| Crystal | Functional | Remark | Thermodynamic threshold energy at 0 K [eV] |
|---|---|---|---|
| gas-phase dissociative electron attachment e⁻ + Ru(EtCp)Et(CO)2 → Ru(EtCp)(CO)2 + C2H5⁻ | ωB97M-V//ωB97X-D3(BJ) | not checked against measurements | 2.44 |
| gas-phase Nb(SH)₂⁺ production via e⁻ + Nb(SH)₃ → Nb(SH)₂⁺ + SH + 2e⁻ | r2SCAN-D4//ωB97X-D3(BJ) | not checked against measurements; the neutral has a lower form | 10.80 |
| gas-phase dissociative electron attachment e⁻ + SiCl2(OEt) → SiCl2⁻ + OEt | PBE0-D3(BJ)//ωB97X-D3(BJ) | not checked against measurements; a structure keeps a stray imaginary mode | 1.69 |
| H-atom loss on electron ionization of gaseous BH₂(SiH₃) (products: BH(SiH₃)⁺ + H + 2 e⁻) | CCSD(T)//ωB97X-D3(BJ) | not checked against measurements | 11.80 |
| the gas-phase ion-pair formation e⁻ + TiCpH → TiCp⁺ + H⁻ + e⁻ | r2SCAN-D4//ωB97X-D3(BJ) | not checked against measurements | 7.93 |
| gas-phase dissociative electron attachment e⁻ + SnCpCl3 → SnCpCl2⁻ (rearranged) + Cl | B2GP-PLYP-D3(BJ)//ωB97X-D3(BJ) | not checked against measurements | -0.21 |
| gas-phase dissociative electron attachment e⁻ + Si(NEtMe)(OMe)3 → Si(NEtMe)(OMe)2⁻ + OCH3 | PBE0-D3(BJ)//ωB97X-D3(BJ) | not checked against measurements | 3.77 |
| gas-phase dissociative electron attachment e⁻ + GaMe(NH2)2 → GaMe(NH2)⁻ + NH2 | B2GP-PLYP-D3(BJ)//ωB97X-D3(BJ) | not checked against measurements | 2.76 |